DFT results

We ran r2SCAN+rVV10 on CsCu2BrCl2 (#11) and found that its elastic modulus c11 is 30.1 GPa, its elastic modulus c12 is 17.0 GPa, its elastic modulus c13 is 12.1 GPa, its elastic modulus c22 is 33.8 GPa, its elastic modulus c23 is 19.7 GPa and its elastic modulus c33 is 30.0 GPa.

We ran r2SCAN+rVV10 on Zr3IBr7 (#156) and found that its elastic modulus c11 is 70.7 GPa, its elastic modulus c12 is 19.7 GPa, its elastic modulus c13 is 4.3 GPa, its elastic modulus c33 is 20.4 GPa, its elastic modulus c44 is 4.2 GPa and its elastic modulus c14 is 0.1 GPa.

We ran r2SCAN meta-GGA on ThPSe (#129) and found that its Fermi-level DOS projected onto Th 6d orbitals (per eV per Th atom) is 0.15, its Fermi-level DOS projected onto Th 5f orbitals (per eV per Th atom) is 0.16, its Fermi-level DOS projected onto P 3p orbitals (per eV per P atom) is 0.22 and its Fermi-level DOS projected onto Se 4p orbitals (per eV per Se atom) is 0.025.

We ran r2SCAN+rVV10 shifted to the HSE06 gap on K3H2At3 (#2) and found that its photon energy at which the direct absorption coefficient reaches 1 μm⁻¹ is 4.32 eV, its calculated optical absorption onset relative to Eg is 0.04 eV, its photon energy at which the direct absorption coefficient reaches 10 μm⁻¹ is 4.69 eV, its α_direct at λ = 589 nm is 0.00 per μm and its photovoltaic efficiency limit of a 0.5 μm film from direct optical transitions is 0.0 %.

When Y3Ag2 (#55) is calculated with r2SCAN meta-GGA, the formation enthalpy is -0.23 eV atom⁻¹.

We ran r2SCAN meta-GGA on BaLaPd8B2 (P6/mmm) and found that its shortest Pd–B bond length is 2.18 angstrom, its minimum Pd–Pd interatomic distance is 2.77 angstrom, its shortest La–Pd bond length is 3.14 angstrom and its shortest Ba–Pd bond length is 3.20 angstrom.

We ran r2SCAN meta-GGA on Ti3Mn3GeSi2 (P-62m) and found that its magnetic polarization J is 0.67 T and its spin polarisation at the Fermi level is 32 %.

When LiCuFeO4 (Imma) is calculated with r2SCAN+U, the EFG tensor eigenvalue Vzz for Li is -0.081 ×10²¹ V/m², the ηQ(Li) is 0.31, the magnitude of the Li quadrupole coupling constant is 0.079 MHz, the position of the highest-frequency peak in the lithium NQR spectrum is 0.040 MHz, the EFG tensor eigenvalue Vzz for Cu is -16.6 ×10²¹ V/m² and the ηQ(Cu) is 0.21.